Calculated properties

Q: What does RPBE give for the clean Ta-terminated θ-TaN(0001) surface with an adsorbed Pd_3 cluster (lowest-energy isomer identified, without surface reaction) (remark: the same calculation in r2SCAN+rVV10 missed its lab check)?
A: The energy gain per atom on clustering of isolated adatoms (positive if clustering is favourable) is -0.03 eV, the binding energy of one atom to the rest of the adsorbed cluster, relative to an isolated adatom (positive if bound) is -0.01 eV and the per-atom atomization energy of the supported cluster, to free atoms and the bare surface is 4.31 eV.

Q: What does PBEsol give for Ta_3/H:Si(100)-(2×1), each dimer atom singly H-capped (putative ground state, reactive adsorption included) (remark: the same calculation in r2SCAN+rVV10 missed its lab check; it reacts with the surface, and a lower structure may well be missing)?
A: The energy gain per atom on clustering of isolated adatoms (positive if clustering is favourable) is 1.39 eV, the energy per atom relative to the bulk metal is 1.63 eV and the per-atom atomization energy of the supported cluster, to free atoms and the bare surface is 7.30 eV.

Q: What does RPBE give for a 3-atom W cluster on bare TiC(100) (lowest form found, unreacted with the surface) (remark: the same calculation in r2SCAN+rVV10 missed its lab check; rests on an intact structure that is metastable against reacting with the surface)?
A: The energy gain per atom on clustering of isolated adatoms (positive if clustering is favourable) is 0.65 eV, the binding energy of one atom to the rest of the adsorbed cluster, relative to an isolated adatom (positive if bound) is 1.52 eV, the energy per atom relative to the bulk metal is 2.41 eV and the per-atom atomization energy of the supported cluster, to free atoms and the bare surface is 5.24 eV.

Q: What does PBEsol give for a 2-atom Mo cluster on hydroxylated α-Al2O3(0001), with 15.3 bridging OH per nm² (lowest form found, unreacted with the surface) (remark: the same calculation in r2SCAN+rVV10 missed its lab check; rests on an intact structure that is metastable against reacting with the surface)?
A: The energy gain per atom on clustering of isolated adatoms (positive if clustering is favourable) is 2.49 eV and the binding energy of one atom to the rest of the adsorbed cluster, relative to an isolated adatom (positive if bound) is 4.98 eV.

Q: What does r²SCAN+rVV10 give for an adsorbed molybdenum cluster of 6 atoms on clean monoclinic HfO₂(1̄11) (lowest-energy isomer identified, without surface reaction) (remark: this method missed its lab check; rests on an intact structure that is metastable against reacting with the surface)?
A: The energy gain per atom on clustering of isolated adatoms (positive if clustering is favourable) is 2.52 eV and the binding energy of one atom to the rest of the adsorbed cluster, relative to an isolated adatom (positive if bound) is 3.30 eV.

Q: What does rev-vdW-DF2 give for a 5-atom Pd cluster on monolayer h-BN (lowest form found, unreacted with the surface) (remark: the same calculation in r2SCAN+rVV10 missed its lab check; a much lower form may have been missed; a cluster changed between flat and heaped in this method; the flat form may be barely stable, or a saddle)?
A: The energy gain per atom on clustering of isolated adatoms (positive if clustering is favourable) is 1.03 eV, the binding energy of one atom to the rest of the adsorbed cluster, relative to an isolated adatom (positive if bound) is 1.36 eV, the energy per atom relative to the bulk metal is 1.87 eV, the per-atom atomization energy of the supported cluster, to free atoms and the bare surface is 2.16 eV and the binding energy relative to separate adsorbed clusters of 3 and 2 atoms (positive if bound) is 2.96 eV.

Q: What does HSE06+D3(BJ)//r²SCAN+rVV10 give for Bi_6 on single-layer WSe₂ (lowest-energy isomer identified, without surface reaction) (remark: the same calculation in r2SCAN+rVV10 missed its lab check)?
A: The energy gain per atom on clustering of isolated adatoms (positive if clustering is favourable) is 1.83 eV, the per-atom atomization energy of the supported cluster, to free atoms and the bare surface is 2.38 eV and the binding energy relative to separate adsorbed clusters of 4 and 2 atoms (positive if bound) is 1.45 eV.

Q: What does r²SCAN+rVV10 give for 4-atom In nucleus on a Cu(111) substrate (lowest-energy isomer identified, without surface reaction) (remark: this method missed its lab check)?
A: The energy gain per atom on clustering of isolated adatoms (positive if clustering is favourable) is 0.05 eV, the binding energy of one atom to the rest of the adsorbed cluster, relative to an isolated adatom (positive if bound) is 0.12 eV, the per-atom atomization energy of the supported cluster, to free atoms and the bare surface is 2.98 eV and the binding energy relative to separate adsorbed clusters of 2 and 2 atoms (positive if bound) is 0.22 eV.

Q: What does RPBE give for a 6-atom Ru cluster on TiN(111), with a full layer of O in the places of the next N, and H on one O in three (lowest-energy isomer identified, without surface reaction) (remark: the same calculation in r2SCAN+rVV10 missed its lab check; a larger cell may hold a lower, longer shape; rests on an intact structure that is metastable against reacting with the surface; an idealized termination)?
A: The energy gain per atom on clustering of isolated adatoms (positive if clustering is favourable) is 2.50 eV, the binding energy of one atom to the rest of the adsorbed cluster, relative to an isolated adatom (positive if bound) is 3.53 eV, the energy per atom relative to the bulk metal is 2.45 eV, the per-atom atomization energy of the supported cluster, to free atoms and the bare surface is 3.53 eV, the binding energy relative to separate adsorbed clusters of 4 and 2 atoms (positive if bound) is 4.91 eV and the binding energy relative to separate adsorbed clusters of 3 and 3 atoms (positive if bound) is 4.97 eV.

Q: What does RPBE give for Co6 cluster adsorbed on clean NiAl(110) (lowest-energy isomer identified, without surface reaction) (remark: the same calculation in r2SCAN+rVV10 missed its lab check)?
A: The energy gain per atom on clustering of isolated adatoms (positive if clustering is favourable) is 0.47 eV, the binding energy of one atom to the rest of the adsorbed cluster, relative to an isolated adatom (positive if bound) is 0.70 eV, the energy per atom relative to the bulk metal is 0.93 eV, the per-atom atomization energy of the supported cluster, to free atoms and the bare surface is 3.42 eV, the binding energy relative to separate adsorbed clusters of 4 and 2 atoms (positive if bound) is 1.21 eV and the binding energy relative to separate adsorbed clusters of 3 and 3 atoms (positive if bound) is 1.43 eV.

Q: What does r²SCAN+rVV10 give for a 6-atom Al cluster on Ru(0001), with a full layer of H in fcc hollows (lowest form found, unreacted with the surface) (remark: this method missed its lab check; a larger cell may hold a lower, longer shape; rests on an intact structure that is metastable against reacting with the surface)?
A: The energy gain per atom on clustering of isolated adatoms (positive if clustering is favourable) is 0.56 eV, the binding energy of one atom to the rest of the adsorbed cluster, relative to an isolated adatom (positive if bound) is 0.79 eV, the energy per atom relative to the bulk metal is 0.17 eV, the per-atom atomization energy of the supported cluster, to free atoms and the bare surface is 3.57 eV, the binding energy relative to separate adsorbed clusters of 4 and 2 atoms (positive if bound) is 0.65 eV and the binding energy relative to separate adsorbed clusters of 3 and 3 atoms (positive if bound) is 0.45 eV.

Q: What does PBEsol give for iridium cluster (n = 3) on a graphene support (lowest-energy isomer identified, without surface reaction) (remark: the same calculation in r2SCAN+rVV10 missed its lab check)?
A: The energy gain per atom on clustering of isolated adatoms (positive if clustering is favourable) is 2.26 eV, the binding energy of one atom to the rest of the adsorbed cluster, relative to an isolated adatom (positive if bound) is 3.28 eV, the energy per atom relative to the bulk metal is 4.29 eV and the per-atom atomization energy of the supported cluster, to free atoms and the bare surface is 4.08 eV.